First-principles data

Hf2YN3 (P6_3/mmc) was studied in r2SCAN, where its volume per atom equals 12.6 Å3/atom.
Within the Boltzmann equation for a metal (on r2SCAN's electron-phonon coupling, with PBEsol's spin-orbit correction), Mo5Ta3 (P4/mmm) (spin-orbit: if heavy) is found to have a ρph(300 K) from r2SCAN with any SOC correction of 5.71 μΩ cm, a minimum eigenvalue of the electron-phonon resistivity tensor ρe-ph at 300 K of 4.94 μΩ cm, a ratio of the resistivity along the least conductive direction to that along the most conductive of 1.68, an electron MFP at 300 K (r²SCAN, incl. SOC correction if any) of 18.6 nm, an electron transport relaxation time τtr at 300 K (Drude model, r2SCAN, incl. any SOC correction) of 20.5 fs and a r2SCAN resistivity of a square wire of width 8 nm at 300 K, including any spin-orbit correction of 16.0 μΩ cm.
A15 V3Sb was studied in r2SCAN, where its rigidity modulus equals 85 GPa and its Young's modulus (Y) equals 223 GPa.
boron nitride (Fmm2) was studied in DD-RSH-CAM, where its theoretical VBM–CBM gap equals 5.84 eV. Experimentally, BN (hexagonal, P63/mmc) has a band gap of 6.4 eV (approximate).
Within r2SCAN, CdAgSb (F-43m) is found to have a heat of formation of -0.01 eV atom⁻¹.
Within a learned potential, in random cells that it relaxed and DFT didn't, Ag2PdY (I4/mmm) (pair: Ag Pd) is found to have an ordering energy ΔE_ord from a machine-learned interatomic potential, in cells optimised with that potential and not with DFT of 40 meV/atom.
K4BeAs2 (R-3m) was studied in PBEsol, with HSE06's band energies, where its μ(m*_DOS/m0)^(3/2) for electrons equals 14 cm2/V·s and its electron mobility along [001] (tetragonal) or [0001] (trigonal or hexagonal) equals 86 cm2/V·s.
FeMg3O4 (C2/m) was studied in a symmetry test for piezoelectricity, where its maximum piezoelectric energy-harvesting FOM (e31,f)²/(ε_0ε_r) equals 0.0 GPa, its dh equals 0.0 pC/N, its maximum shear-mode piezoelectric charge coefficient equals 0.0 pC/N and its k²_max (thickness-shear mode) equals 0.0 %.
Co6FeMn (Amm2) was studied in r2SCAN, where its rigidity modulus equals 106 GPa and its Young's modulus (Y) equals 269 GPa.
Within r2SCAN, hafnium indium carbide MAX phase is found to have a lowest principal value of ρe-ph at 300 K from the r2SCAN functional of 9.14 μΩ cm.
Within optB86b-vdW, TaTe5 (Cmcm) is found to have a magnetic moment per atom of 0.00 μB/atom.
scheelite-type LuVO4 (I41/a) was studied in r2SCAN, where its clamped-ion permittivity ε∞ computed with the r2SCAN functional equals 4.84.
Al5CuS8 (P-42m) was studied in r2SCAN, where its clamped-ion permittivity ε∞ computed with the r2SCAN functional equals 5.00.
Within a fit to the RPA's screening (on r2SCAN's bands), potassium orthotungstate (C2/m) is found to have a range-separation parameter of 1.36 Å⁻¹.
Within PBE0, alpha-gallium sesquioxide (R-3c) is found to have a theoretical min. direct gap of 5.61 eV, a calculated density of 6.47 g/cm3 and a ΔE vs. competing phases of 29 meV/atom. When Ga2O3 (R-3c) is measured, the smallest direct gap is 5.3 eV (α (corundum)) and the density is 6.44 g/cm³ (alpha).
Within HSE06, on the structure from r2SCANh, of the electrons alone, at long wavelengths, NaMg3H2As3O12 (C2/c) is found to have a n_HSE06 of 1.654 and a Δn (HSE06) of 0.054.
ZnAgZr (P6_3/mmc) was studied in r2SCAN, where its lowest principal value of ρe-ph at 300 K from the r2SCAN functional equals 14.61 μΩ cm.
Pr4GaGe3 (Pmm2) was studied in r2SCAN+rVV10 (remark: 4f moments left out; the magnetic order is undecided), where its largest atomic magnetic moment equals 0.14 μB, its μ_0M_s equals 0.00 T and its modulus of the electron spin polarization P(EF) equals 7 %.
ZnHgSi2As4 (I-4) was studied in r2SCAN+rVV10, where its rigidity modulus equals 41 GPa and its Young's modulus (Y) equals 105 GPa.
Within HSE06, Ca2MnTiO6 (P21/c) is found to have a theoretical VBM–CBM gap of 3.20 eV.
Within r2SCAN+DMFT at 600 K with no U on the anions, Li3V2H2P4O16 (P1) is found to have a threshold energy hν for an absorption coefficient of 5 per μm (insulator, DMFT) of 3.4 eV, an α_sol (200 nm insulator film, DMFT) of 9 %, an α(633 nm) from DMFT of 0.3 per μm and a DMFT-calculated reflectivity R at λ = 633 nm of 9 %.
NiCs2O2 (I4/mmm) was studied in r2SCAN+U, where its calculated density equals 4.50 g/cm3 and its ΔE vs. competing phases equals -33 meV/atom.
Within r2SCAN, Zr8C4O3 (C2/m) is found to have a r2SCAN plasma frequency of 3.31 eV, a r2SCAN resistivity of a square wire of width 8 nm at 300 K of 64.8 μΩ cm, a ρph(77 K) from Ziman's formula with r2SCAN of 4.05 μΩ cm, a Drude momentum relaxation time at T = 300 K calculated with r²SCAN of 9.3 fs, a phonon-limited TCR at 300 K of 0.434 % per K and a maximum-to-minimum directional resistivity ratio from the r²SCAN functional of 1.76.
Within HSE06, on the structure from r2SCAN+U, of the electrons alone, at long wavelengths, KBaGdMo3O12 (C2) is found to have a birefringence Δn of 0.030 and an optical refractive index of 1.844.
Within r2SCAN, AuCa4 (C2/m) is found to have a bulk modulus B of 24 GPa.
Within Boltzmann equation in r2SCAN+U, CaGaTiP3O12 (R3c) is found to have a wave-like tunneling fraction of the lattice thermal conductivity at 300 K from the Boltzmann transport equation with r2SCAN+U of 48.76 %, a lattice thermal conductivity anisotropy κ_max/κ_min at 300 K (r2SCAN+U, BTE) of 1.08, a smallest principal value of the lattice thermal conductivity tensor at 300 K from the Boltzmann transport equation with r²SCAN+U of 1.57 W/(m·K), a mean fractional linewidth ⟨Γ/ω⟩ at T = 300 K from the r2SCAN+U phonon Boltzmann equation of 4.76 % and an average lattice thermal conductivity at 300 K (r2SCAN+U) of 1.66 W/(m·K).
Within HSE06, AlZnPSe (R3m) is found to have a heat of formation of -0.79 eV atom⁻¹.
ZnCa2P2 (Cmc2_1) was studied in r2SCAN+rVV10, where its heat of formation equals -1.16 eV atom⁻¹.
nickel orthogermanate (Fd-3m) was studied in r2SCAN+U, where its theoretical VBM–CBM gap equals 2.82 eV.
Within r2SCAN, the (100) facet of PtFe5 (Cmmm) is found to have a surface energy of 2.36 J/m^2.
pyrite-type tin(IV) oxide was studied in the Wannier-Mott model (on r2SCAN's masses and permittivity) (remark: by the Wannier-Mott model), where its theoretical exciton binding energy Eb accounted for in the optical band gap equals 0.10 eV.
Within r2SCAN+U, PbNiB2O6 (R-3) is found to have a largest atomic magnetic moment of 1.73 μB, a μ_0M_s of 0.00 T and an energetic preference for ferromagnetism over the lowest-lying alternative ordering of -1 meV per magnetic atom.